Task: estimate the PBEsol result for Sc2InF7 [Cmmm].
Answer: optical transition energy (median) 8.141 eV

Q: What does HSE06+D3 give for MgSbSe3 [R-3]?
A: The optical transition energy (median) is 5.343 eV.

Q: What does LDA give for BeO [P42/mnm]?
A: The optical transition energy (median) is 13.67 eV.

Q: What does PBEsol give for AgCu2AsS4 [Pmn21] (remark: doubtful: two programs disagree under PBEsol)?
A: The optical transition energy (median) is 2.671 eV.